V_O near the m-HfO2(001)/a-SiO2 interface, m-HfO2 side of interface 1, defect-interface separation 2.5 Å by TASK (remark: one site in one model; the same calculation in HSE06 missed its lab check) → +2/0 transition energy with respect to the valence-band top of monoclinic HfO2 3.35 eV, 0/-1 transition energy with respect to the valence-band top of monoclinic HfO2 4.77 eV, -1/-2 transition energy with respect to the valence-band top of monoclinic HfO2 5.16 eV